Computed values

Sc4ZrC4 (I4/m) by PBEsol -> softest optical mode frequency at q = 0 (negative if unstable) 179.6 cm-1, ρ_ab (phonon-limited, 300 K) 77.76 μΩ cm, c-axis resistivity due to electron-phonon scattering at room temperature 42.56 μΩ cm, λ_ep 0.581, conduction-electron mean free path at room temperature 2.691 nm
ZnTe (P6422), +2.25% shear strain between [0001] and [1-100] by r2SCANh -> theoretical energy gap 1.6 eV [measured: unstrained ZnTe (phase not stated): band gap 2.26 eV (300 K, direct; zincblende and wurtzite not distinguished)]
Rb4HI2Cl (Cmmm) by PBEsol -> incompressibility 11 GPa
La2Pd2PBiO2 (P4mm) by optB88-vdW -> DOS near E_F (about ±0.2 eV) 0.511 states/eV per atom